Computed values

monoclinic Cs2Bi8Se13 (P2_1/m, #11) / r²SCAN+rVV10 / total magnetic moment per atom: 0.0 μ_B/atom
rhombohedral YMg2Cr3S8 (R-3m, #166) / Boltzmann equation in r²SCAN (remark: without scattering by spins) / ratio of maximum to minimum directional lattice thermal conductivity at room temperature from the Boltzmann transport equation with the r2SCAN functional: 1.09 / lattice thermal conductivity along the least conductive direction at room temperature (BTE, r2SCAN): 11.24 W m-1 K-1 / κ_l,avg at room temperature (r²SCAN): 11.6 W m-1 K-1
AlHf4N3 (P63/mmc), (10-10) surface / PBEsol / vacuum work function: 3.2 eV
tetragonal La2PtO4 (I4/mmm, #139) / Meep, on r²SCAN / dense-line contrast of the mask: 99.9 % / best focus (BF) difference between two pitches on the photomask: 9.1 nm
orthorhombic Sc4O4TeS2 (Amm2, #38) / r²SCAN / volume per atom: 15 Å³ per atom
γ-In2Se3 (P61), temperature: 300 / PBEsol / PBEsol phonon thermal conductivity in the c direction at room temperature from the Boltzmann transport equation: 1.09 W m-1 K-1 [experiment: In2Se3 (α1, hexagonal): thermal conductivity 1.05 W/(m K) (300 K, lattice part)]
monoclinic Ti5O (C2/c, #15) / r²SCAN / density ρ: 4.75 g/cm³ / energy above the lowest-energy combination of other phases: 12 meV/atom / atomisation energy per atom: 5.39 eV/atom / total density of states (TDOS) at E_F: 0.64 per eV per atom
Ac6IrO12 (R-3) / Boltzmann equation in r²SCAN / fractional contribution of intermode tunnelling to κ_ph at room temperature from the phonon Boltzmann equation in r2SCAN: 9.00 % / mean relative phonon linewidth at room temperature (BTE, r2SCAN): 2.23 %